Li2CdSiSe2Te2 (space group Fmm2) was studied in DFT (LDA), where its computed band gap equals 0.89 eV.
Au2GeTe3 (space group Imm2, orthorhombic) was studied in MS-B86bl, where its computed band gap equals 0.00 eV.
Mg2AuNi intermetallic (space group P4/mmm, tetragonal) was studied in DFT (LDA), where its computed band gap equals 0.00 eV.
Within HSEsol, HfZrCo4 (space group F-43m) is found to have a computed band gap of 0.00 eV.